Computed values

formula  space group  system  theory  remark  result  expt.
tetragonal Au2Mg  I4/mmm, #139  -  DFT (PBEsol)  -  density of states within about 0.2 eV of the Fermi level 0.309 states/eV per atom; mean Fermi velocity 11.14 10⁵ m/s; shear modulus (Hill average) 20.06 GPa; Young's modulus (Hill average) 56.87 GPa; elastic constant C11 111.9 GPa; elastic constant C12 111.3 GPa  -
cubic Ag  Fm-3m, #225  -  revPBE  doubtful  density of states within about 0.2 eV of the Fermi level 0.266 states/eV per atom  -
cubic Al  Fm-3m, #225  -  DFT (PBEsol)  -  density of states within about 0.2 eV of the Fermi level 0.382 states/eV per atom; mean Fermi velocity 14.81 10⁵ m/s  -
rhombohedral C3Ge2PbSi4  R3m, #160  at 6 GPa  DFT-LDA  -  density of states within about 0.2 eV of the Fermi level 0.171 states/eV per atom  -
orthorhombic As2CO5  Imm2, #44  on the lattice of Sb2CO5  PBE+D3(BJ)  doubtful  density of states within about 0.2 eV of the Fermi level 0.099 states/eV per atom  -
tetragonal AsMnPt  P42/mmc, #131  on the lattice of MnPtSb  revTPSS  -  density of states within about 0.2 eV of the Fermi level 0.432 states/eV per atom; spin polarisation near the Fermi level -10.14 %; largest spin moment on one atom 4.231 μB  -
Pt3Au  Pm-3m  -  AM05  -  density of states within about 0.2 eV of the Fermi level 1.013 states/eV per atom; mean Fermi velocity 4.138 10⁵ m/s; shear modulus (Hill average) 62.71 GPa; Young's modulus (Hill average) 173.5 GPa; elastic constant C11 295.3 GPa; elastic constant C12 225.4 GPa  -
Ag3Sn  P-6m2  -  DFT (PBEsol)  doubtful  density of states within about 0.2 eV of the Fermi level 0.300 states/eV per atom; mean Fermi velocity 10.97 10⁵ m/s  -
orthorhombic Ni3Pd5  Cmm2, #35  -  WC  -  density of states within about 0.2 eV of the Fermi level 1.645 states/eV per atom; spin polarisation near the Fermi level -75.20 %; largest spin moment on one atom 0.927 μB  -
TaRe2  I4/mmm  -  DFT (PBE)  -  density of states within about 0.2 eV of the Fermi level 0.670 states/eV per atom; mean Fermi velocity 6.348 10⁵ m/s; shear modulus (Hill average) 143.8 GPa; Young's modulus (Hill average) 373.4 GPa; elastic constant C11 483.6 GPa; elastic constant C12 225.7 GPa  -
face-centered cubic Ti  -  -  DFT (PBEsol)  -  density of states within about 0.2 eV of the Fermi level 1.644 states/eV per atom; mean Fermi velocity 3.569 10⁵ m/s; shear modulus (Hill average) 37.56 GPa; Young's modulus (Hill average) 101.6 GPa; elastic constant C11 139.5 GPa; elastic constant C12 101.8 GPa  Ti (hcp, P63/mmc): Young's modulus = 116 GPa (293 K); Ti (α, P63/mmc): shear modulus = 42 GPa (300 K)
cubic CdLi  Fd-3m, #227  on the lattice of LiAl  DFT-LDA  -  density of states within about 0.2 eV of the Fermi level 0.300 states/eV per atom; mean Fermi velocity 10.89 10⁵ m/s  -
tetragonal Cu2LiZn  P4/mmm, #123  -  DFT (PBE)  -  density of states within about 0.2 eV of the Fermi level 0.293 states/eV per atom; mean Fermi velocity 10.19 10⁵ m/s; shear modulus (Hill average) 34.82 GPa; Young's modulus (Hill average) 91.67 GPa; elastic constant C11 103.4 GPa; elastic constant C12 70.27 GPa  -
monoclinic Co2Ge4NiZr  Pm, #6  -  DFT (PBE)  -  density of states within about 0.2 eV of the Fermi level 0.599 states/eV per atom  -
LaPb3  Pm-3m  -  rev-vdW-DF2  doubtful  density of states within about 0.2 eV of the Fermi level 0.646 states/eV per atom; mean Fermi velocity 5.418 10⁵ m/s  -
cubic Fe  Fm-3m, #225  -  DFT (PBEsol)  doubtful  density of states within about 0.2 eV of the Fermi level 1.635 states/eV per atom; mean Fermi velocity 3.703 10⁵ m/s; shear modulus (Hill average) 192.5 GPa; Young's modulus (Hill average) 480.3 GPa; elastic constant C11 470.4 GPa; elastic constant C12 239.8 GPa  Fe (bcc, Im-3m): shear modulus = 81.6 GPa; Fe (α, Im-3m): Young's modulus = 210 GPa (293 K)